First-principles data

| Compound | Space group | System | Theory | Remark | E_surf [J/m^2] | experiment |
|---|---|---|---|---|---|---|
| tetragonal Nb₄TiN₅ (110) | I4/mmm | 8.8 Å thick layer | PET-MAD-S 1.6 (machine-learned potential) | - | 1.10 | - |
| rhombohedral Ga₅P₃As₂ (112̄0) | R3m | 4.0 Å thick layer | r2SCAN | - | 0.63 | - |
| orthorhombic TiNiSi₂ (100) | Pmmn | 7.7 Å thick layer | LDA | doubtful: it includes the strain energy of another functional's geometry | 1.62 | - |
| tetragonal indium monobismuthide (InBi) | P4/nmm | (001) surface plane, 5.0 Å thick layer | PBE | - | 0.20 | - |
| orthorhombic TiGeO₄ (010) | Cmmm | 16.3 Å thick layer | vdW-DF-cx | doubtful: it includes the strain energy of another functional's geometry | 1.26 | - |
| rhombohedral silver hydrogen fluoride (AgHF₂) | R3̄m | (112̄0) surface plane, 5.6 Å thick layer | PBEsol | - | 0.20 | - |
| orthorhombic CoAl₆ (010) | Immm | 3.8 Å thick layer | MEAM (force field) | - | 0.87 | - |
| tetragonal GeCu₂O₄ (101) | I4̄2m | 4.1 Å thick layer | PBE | - | 0.47 | - |
| orthorhombic TiCrH (110) | Amm2 | 7.5 Å thick layer | PBEsol | doubtful | 2.54 | - |
| orthorhombic YbBiSb (010) | Amm2 | 9.1 Å thick layer | MACE-MPA-0 (machine-learned potential) | - | 0.60 | - |
| rhombohedral LaY (101̄0) | R3̄m | 4.2 Å thick layer | PET-OMat-S (machine-learned potential) | - | 0.89 | - |
| MgCdS2 | R-3m | (11-20) surface, 7.6 Å film | PBE | - | 0.63 | - |
| copper (Cu) | - | (111) surface plane, 16.8 Å thick layer | LDA | doubtful: it includes the strain energy of another functional's geometry | 1.74 | Cu (Fm-3m): mean surface energy 1.65 J/m² (solid-vapor) |
| orthorhombic scandium sesquiselenide (Sc₂Se₃) | Pnma | (010) surface plane, 3.8 Å thick layer | PW91 | doubtful: it includes the strain energy of another functional's geometry | 0.29 | - |
| tetragonal CdZn₄Se₅ (100) | I4̄m2 | 4.0 Å thick layer | CHGNet 0.3.0 (machine-learned potential) | - | 0.18 | - |
| orthorhombic SrCu₂O₃ (100) | Pmmn | 8.0 Å thick layer | PBE | - | 0.71 | - |
| HgAs2O6 | P-31m | (11-20) surface, 7.4 Å film | PBEsol | doubtful: it includes the strain energy of another functional's geometry | 0.80 | - |
| rhombohedral Y₂ScAlN₄ (112̄0) | R3m | 8.1 Å thick layer | PET-OMAD-S (machine-learned potential) | - | 2.14 | - |
| monoclinic aluminium tantalate (AlTaO₄) | P2/c | (001) surface plane, 7.4 Å thick layer | MACE-MPA-0+D3(BJ) (machine-learned potential) | - | 1.67 | - |
| monoclinic magnesium metagermanate (MgGeO₃) | C2/m | (001) surface plane, 11.8 Å thick layer | LDA | doubtful: it includes the strain energy of another functional's geometry | 1.11 | - |
| MgGeAs2 | I-42d | (110) surface, 8.4 Å film | PBEsol | - | 0.65 | - |
| orthorhombic PdNiGe₂ (100) | Pmn2₁ | 3.6 Å thick layer | PBEsol | doubtful: it includes the strain energy of another functional's geometry | 1.32 | - |
| trigonal Ge₄Si₃C (112̄0) | P3m1 | 5.6 Å thick layer | r2SCAN | - | 0.74 | - |
| CuInS2 | P3m1 | (11-20) surface, 5.9 Å film | PET-OMat-S (machine-learned potential) | - | 0.32 | - |